| Compound | Case | Functional | Lowest zone-center optical phonon frequency (negative if imaginary) [cm^-1] |
|---|---|---|---|
| rock-salt zinc selenide | (001) in-plane biaxial strain of +3% | HSE03 | -89.52 |